{"compound": "Ti2WAl5", "space_group": "Pmm2, No. 25", "system": "(001)-plane biaxial strain: -1%", "method": "EAM (force field)", "energy relative to the unstrained cell [meV/atom]": 0.567, "mean in-plane stress, positive in tension [GPa]": -0.548}
{"compound": "CdHgTe2", "space_group": "P3m1, No. 156", "system": "(0001)-plane biaxial strain: +2%", "method": "DFT-LDA", "energy relative to the unstrained cell [meV/atom]": 6.577, "mean in-plane stress, positive in tension [GPa]": 1.517}
{"compound": "Co2GeSi", "space_group": "P21, No. 4", "system": "-1.2% [001] uniaxial strain", "method": "PET-MAD-S 1.6+D3(BJ) (machine-learned potential)", "energy relative to the unstrained cell [meV/atom]": 1.314, "uniaxial stress, positive in tension [GPa]": -3.301}
{"compound": "ScInN2", "space_group": "R-3m, No. 166", "system": "+1.2% [1-100] uniaxial strain", "method": "PET-MAD-S 1.6+D3(BJ) (machine-learned potential)", "energy relative to the unstrained cell [meV/atom]": 1.730, "uniaxial stress, positive in tension [GPa]": 3.907}
{"compound": "YSc2AlN4", "space_group": "Cm, No. 8", "system": "(001)-plane biaxial strain: -1%", "method": "SevenNet-l3i5 (machine-learned potential)", "energy relative to the unstrained cell [meV/atom]": 2.688, "mean in-plane stress, positive in tension [GPa]": -3.635}
{"compound": "B20 ruthenium monosilicide", "system": "+3% biaxial strain in (001), no Poisson relaxation", "method": "PET-MAD-S 1.6 (machine-learned potential)", "energy relative to the unstrained cell [meV/atom]": 25.69, "mean in-plane stress, positive in tension [GPa]": 9.947}
{"compound": "gallium niobate", "space_group": "C2/m, No. 12", "system": "(010)-plane biaxial strain: -0.75%", "method": "GGA-PBEsol", "energy relative to the unstrained cell [meV/atom]": 1.513, "mean in-plane stress, positive in tension [GPa]": -2.395}
{"compound": "MgZn3O4", "space_group": "Pmm2, No. 25", "system": "-1.6% [100] uniaxial strain", "method": "PBE+U", "energy relative to the unstrained cell [meV/atom]": 1.362, "uniaxial stress, positive in tension [GPa]": -2.257}
{"compound": "SnGe3Se4", "space_group": "Pm", "system": "+0.75% uniaxial strain along [010]", "method": "rev-vdW-DF2", "energy relative to the unstrained cell [meV/atom]": 0.208, "uniaxial stress, positive in tension [GPa]": 0.370}
{"compound": "Mg2CdZn3O6", "space_group": "P3m1, No. 156", "system": "(0001)-plane biaxial strain: +3%", "method": "MACE-MPA-0 (machine-learned potential)", "energy relative to the unstrained cell [meV/atom]": 10.95, "mean in-plane stress, positive in tension [GPa]": 4.297}
{"compound": "Ru2CoCu", "space_group": "Pmmm, No. 47", "system": "(001)-plane biaxial strain: -3%", "method": "MACE-MPA-0 (machine-learned potential)", "energy relative to the unstrained cell [meV/atom]": 26.16, "mean in-plane stress, positive in tension [GPa]": -10.93}
{"compound": "α-bismuth(III) selenide", "system": "(0001)-plane biaxial strain: +3%", "method": "PBE+D3(BJ)", "energy relative to the unstrained cell [meV/atom]": 12.26, "mean in-plane stress, positive in tension [GPa]": 2.268}